DFT results

DFT-r2SCAN run on matteuccite (NaHSO4·H2O) finished: average phonon frequency of the Na atoms = 180 1/cm, average phonon frequency of the H atoms = 1683 1/cm, average phonon frequency of the S atoms = 671 1/cm, average phonon frequency of the O atoms = 474 1/cm